Simulation summary

When Ge3Hf2Na4O12 (R-3c) is calculated with DFT (r2SCAN), the average self-force constant of Na is 38 N/m, the average self-force constant of Hf is 407 N/m, the average self-force constant of Ge is 612 N/m and the average self-force constant of O is 251 N/m. When intermetallic RhAuZn2 (P4/mmm) is calculated with PBEsol with spin–orbit coupling, the temperature coefficient of resistivity at 300 K is 0.35 % per K, the resistivity ρ at T = 77 K is 1.5 μΩ·cm, the resistivity of a 8 nm nanowire along the most favorable of the three axes at 300 K is 23 μΩ·cm, the current-weighted electron mean free path at 300 K is 28 nm, the Drude relaxation time at 300 K is 30 fs and the electronic part of the thermal conductivity at 300 K derived from the electrical resistivity via the W–F law is 92 W m⁻¹ K⁻¹. When MgZn4Se5 (P3m1) (at 300 K) is calculated with DFT (r2SCAN), the a-axis lattice thermal conductivity is 14 W m⁻¹ K⁻¹, the lattice contribution to the b-axis thermal conductivity is 14 W m⁻¹ K⁻¹ and the κ_ph ∥ c is 8.8 W m⁻¹ K⁻¹. When N2O6Zn (Pa-3) is calculated with DFT (r2SCAN), the average self-force constant of Zn is 111 N/m, the average self-force constant of N is 953 N/m and the average self-force constant of O is 399 N/m. We ran r2SCAN+U on La2CoCrO6 (R-3) and found that its nearest-neighbour bond length d(Co–O) is 1.93 Å, its nearest-neighbour bond length d(Cr–O) is 1.97 Å and its nearest-neighbour bond length d(La–O) is 2.42 Å. When holes in Cu6TaVS8 (P-4m2) is calculated with r2SCAN with spin–orbit coupling (remark: The undoped crystal's own electrons and holes change the coefficient by 10 μV/K or more up to 10¹⁸ per cm³ at 900 K, and the second set's often at heavier doping and lower temperature too. Those values hang on the gap, and on giving electrons and holes the same relaxation time. r2SCAN usually makes a gap too narrow. HSE06 gives these bands a gap of 2.14 eV), the 900 K Seebeck coefficient when doped to 1e+18 carriers per cubic centimeter is 728 uV/K, the 900 K Seebeck coefficient when doped to 1e+19 carriers per cubic centimeter is 542 uV/K, the 900 K Seebeck coefficient when doped to 1e+20 carriers per cubic centimeter is 346 uV/K and the 900 K Seebeck coefficient when doped to 1e+21 carriers per cubic centimeter is 156 uV/K. We ran DFT (r2SCAN) on MgV2O6 (Amm2) (remark: signs depend on the cell's orientation) and found that its second-order nonlinear coefficient d31 is -1.58 pm/V, its second-order nonlinear coefficient d33 is -0.96 pm/V and its second-order nonlinear coefficient d32 is -0.24 pm/V. We ran r2SCAN+rVV10 and r2SCAN on ordered AgAlTe0.5Se1.5 (C2) and found that its single-crystal elastic constant C46 is -2.6 GPa. When CaMg2ZnF8 (calcium magnesium zinc fluoride) (Cmmm) is calculated with DFT (r2SCAN), the vibrational free energy at 50 K is 53 meV atom⁻¹, the vibrational free energy at 100 K is 51 meV atom⁻¹, the vibrational free energy at 200 K is 40 meV atom⁻¹, the vibrational free energy at 298 K is 21 meV atom⁻¹, the vibrational free energy at 600 K is -76 meV atom⁻¹ and the vibrational free energy at 1000 K is -263 meV atom⁻¹. When ordered In0.5Ga0.5Se0.5S0.5 (P-3m1) is calculated with r2SCAN+rVV10, the root-mean-square displacement of In along one axis at 298 K is 0.120 Å, the root-mean-square displacement of Ga along one axis at 298 K is 0.118 Å, the root-mean-square displacement of Se along one axis at 298 K is 0.113 Å and the root-mean-square displacement of S along one axis at 298 K is 0.119 Å. When intermetallic Cu2Al3 (P-3m1) (at 300 K) is calculated with DFT (r2SCAN) (remark: metallic, and in good metals electrons carry most of the heat; the lattice part leaves out scattering by electrons, so may be too high), the electronic part of the thermal conductivity at 300 K derived from the electrical resistivity via the W–F law is 110 W m⁻¹ K⁻¹, the a-axis lattice thermal conductivity is 6.9 W m⁻¹ K⁻¹, the lattice contribution to the b-axis thermal conductivity is 6.9 W m⁻¹ K⁻¹ and the κ_ph ∥ c is 7.8 W m⁻¹ K⁻¹. We ran r2SCAN+U on Ag2Mn(BO3)2 (R-3) (at 300 K) and found that its intragranular κ_lat along the a axis (grain size 100 nm) is 3.1 W m⁻¹ K⁻¹, its phonon thermal conductivity in the b direction inside one 100 nm grain is 3.1 W m⁻¹ K⁻¹ and its κ_L ∥ c (within one 100 nm grain) is 1.3 W m⁻¹ K⁻¹. When Sc2S3 (scandium sulfide) (C2/m) (at 300 K) is calculated with DFT (r2SCAN), the lattice contribution to the thermal conductivity is 5.3 W m⁻¹ K⁻¹, the lattice thermal conductivity without isotope scattering is 5.3 W m⁻¹ K⁻¹, the phonon thermal conductivity for a grain size of 100 nm is 3.6 W m⁻¹ K⁻¹, the phonon thermal diffusivity D_ph is 3.0 mm²/s, the C_V/V is 1.74 MJ/(m³ K) and the anharmonic phonon linewidth as a percentage of phonon frequency (weighted by heat capacity) is 1.4. We ran DFT (r2SCAN) on Gd3MnAlS7 (gadolinium manganese aluminum sulfide) (P6_3) and found that its root-mean-square displacement of Gd along one axis at 0 K is 0.036 Å, its root-mean-square displacement of Mn along one axis at 0 K is 0.049 Å, its root-mean-square displacement of Al along one axis at 0 K is 0.050 Å and its root-mean-square displacement of S along one axis at 0 K is 0.051 Å. We ran r2SCAN+rVV10 and r2SCAN on Se3S2 (Cc) and found that its single-crystal elastic constant C44 is 2.7 GPa, its single-crystal elastic constant C55 is 2.9 GPa, its single-crystal elastic constant C66 is 3.9 GPa, its single-crystal elastic constant C15 is 0.4 GPa, its single-crystal elastic constant C25 is 1.6 GPa and its single-crystal elastic constant C35 is -0.1 GPa. We ran DFT (r2SCAN) on NiGaS2 (nickel gallium sulfide) (I2_12_12_1) (at 300 K) and found that its lattice contribution to the thermal conductivity is 3.8 W m⁻¹ K⁻¹, its lattice thermal conductivity without isotope scattering is 3.9 W m⁻¹ K⁻¹, its phonon thermal conductivity for a grain size of 100 nm is 2.6 W m⁻¹ K⁻¹, its phonon thermal diffusivity D_ph is 1.9 mm²/s, its C_V/V is 2.06 MJ/(m³ K) and its anharmonic phonon linewidth as a percentage of phonon frequency (weighted by heat capacity) is 1.8. When BaRuF6 (barium ruthenium fluoride) (R-3m) is calculated with DFT (r2SCAN), the nearest-neighbour bond length d(Ru–F) is 1.92 Å and the nearest-neighbour bond length d(Ba–F) is 2.79 Å. When Cd2ZnTe3 (cadmium zinc telluride) (Cc) is calculated with r2SCAN+rVV10 and r2SCAN, the single-crystal elastic constant C46 is -6.1 GPa. We ran DFT (r2SCAN) on Cu2MnGaSe4 (copper manganese gallium selenide) (I-4) (at 300 K) and found that its phonon frequency below which 50% of the heat is carried for a grain size of 100 nm is 49 cm^-1 and its phonon frequency below which 90% of the heat is carried for a grain size of 100 nm is 105 cm^-1. We ran DFT (r2SCAN) on AgRhSnS4 (Imma) and found that its root-mean-square displacement of Ag along one axis at 0 K is 0.046 Å, its root-mean-square displacement of Rh along one axis at 0 K is 0.033 Å, its root-mean-square displacement of Sn along one axis at 0 K is 0.037 Å and its root-mean-square displacement of S along one axis at 0 K is 0.047 Å. We ran DFT (r2SCAN) on La2PtO4 (lanthanum platinum oxide) (Cmce) and found that its E_f is -2.8 eV atom⁻¹. When free carriers (electrons) in rhombohedral Bi2Se3 (R-3m) is calculated with HSE06 with spin–orbit coupling, the 600 K Seebeck coefficient when doped to 1e+18 carriers per cubic centimeter is -116 uV/K, the 600 K Seebeck coefficient when doped to 1e+19 carriers per cubic centimeter is -154 uV/K and the 600 K Seebeck coefficient when doped to 1e+20 carriers per cubic centimeter is -76 uV/K. When holes in B6Ba2O12Sr (R-3c) is calculated with r2SCAN with spin–orbit coupling, the 300 K Seebeck coefficient when doped to 1e+18 carriers per cubic centimeter is 720 uV/K, the 300 K Seebeck coefficient when doped to 1e+19 carriers per cubic centimeter is 522 uV/K, the 300 K Seebeck coefficient when doped to 1e+20 carriers per cubic centimeter is 322 uV/K and the 300 K Seebeck coefficient when doped to 1e+21 carriers per cubic centimeter is 118 uV/K. We ran DFT (r2SCAN) on Cu2MgTiSe4 (copper magnesium titanium selenide) (I-42m) and found that its ordinary refractive index is 2.980 and its n_c is 3.339.